Computed values

| formula | space group | case | theory | remark | result | experiment |
|---|---|---|---|---|---|---|
| Ba₂PbTiO₆ | Fm3̄m | - | PW91 | - | me* 0.35 m_0 | - |
| rutile titanium(IV) oxide | P4₂/mnm | biaxial ε∥ = +0.75%, (001) plane | WC | without LO-TO splitting | maximum zone-center phonon frequency (no LO-TO splitting) 791 cm-1 | unstrained TiO2 (rutile, P42/mnm): highest zone-centre phonon 826 cm⁻¹ (single crystal, B2g mode) |